crystal  case  functional  remark  electric quadrupole coupling constant C_Q of the O-17 nucleus [MHz]  asymmetry parameter η of the electric field gradient tensor
a-InGaZnO$_{4}$ obtained at a quenching rate of 270 K ps⁻¹  O atom (bonded to 2 Ga and 1 Zn at 1.84 to 1.96 Å), no defects, quench #2  r²SCAN  such values missed their lab check; a learned potential made the glass  4.74  0.34